Computed values

## 2H-MoS<sub>2</sub>, complex of substitutional Ti on the Mo site and substitutional Cl on the S site, 2H polytype, at the measured lattice, charge -1, atom: Mo with 5 S at 2.38 to 2.40 Å and 1 Cl at 2.47 Å, 2.5 Å from the defect
r2SCAN results
Mo Bader charge q (ground state): 1.22 e
change in Mo Bader charge relative to the perfect crystal: -0.02 e

## fluorinated hexagonal (wurtzite) ZnO(10-10) with a surface F density of 11.9 nm⁻², Mo atom (bonded to 2 O and 2 Cl, and to O and F of the surface) of intact adsorbed MoO2Cl2, coverage 0.75 per nm²
r2SCAN on r2SCAN+rVV10 geometries results
remark: the surface is metastable, as it has a lower form; partly dissociated, with a bond stretched by over 18%; at best metastable, as a reacted form is lower; a bond of the surface opens; less sure, as electrons probably drifted into a level that the hole pulls down
q<sub>Bader</sub>(Mo) with the core hole (hole charge included): 2.33 e
increase in the adsorbate's Bader electron population with the core hole (an overestimate of the charge transfer): 0.58